Bi2O3 (P21/c), at 300 K
functional: r2SCAN
phonon frequency below which 50% of the heat is carried for a grain size of 100 nm: 29 cm^-1
phonon frequency below which 90% of the heat is carried for a grain size of 100 nm: 262 cm^-1

TlFe3(SO4)2(OH)6 (R-3m), at 300 K
functional: r²SCAN+U
phonon frequency below which 50% of the heat is carried for a grain size of 100 nm: 60 cm^-1
phonon frequency below which 90% of the heat is carried for a grain size of 100 nm: 262 cm^-1

CoAs2 (P21/c), at 600 K
functional: r2SCAN
phonon frequency below which 50% of the heat is carried for a grain size of 100 nm: 112 cm^-1
phonon frequency below which 90% of the heat is carried for a grain size of 100 nm: 213 cm^-1

BaFe2(P2O7)F2 (Pmmn), at 300 K
functional: r²SCAN+U
phonon frequency below which 50% of the heat is carried for a grain size of 100 nm: 63 cm^-1
phonon frequency below which 90% of the heat is carried for a grain size of 100 nm: 313 cm^-1

Sc2In4O9 (P-3c1), at 300 K
functional: r2SCAN
phonon frequency below which 50% of the heat is carried for a grain size of 100 nm: 77 cm^-1
phonon frequency below which 90% of the heat is carried for a grain size of 100 nm: 171 cm^-1

CaMg2ZnF8 (Cmmm), at 600 K
functional: r2SCAN
phonon frequency below which 50% of the heat is carried for a grain size of 100 nm: 99 cm^-1
phonon frequency below which 90% of the heat is carried for a grain size of 100 nm: 285 cm^-1

clinopyroxene NaCrGe2O6, at 300 K
functional: r²SCAN+U
phonon frequency below which 50% of the heat is carried for a grain size of 100 nm: 85 cm^-1
phonon frequency below which 90% of the heat is carried for a grain size of 100 nm: 261 cm^-1

willemite-type Zn2GeO4, at 600 K
functional: r2SCAN
phonon frequency below which 50% of the heat is carried for a grain size of 100 nm: 53 cm^-1
phonon frequency below which 90% of the heat is carried for a grain size of 100 nm: 132 cm^-1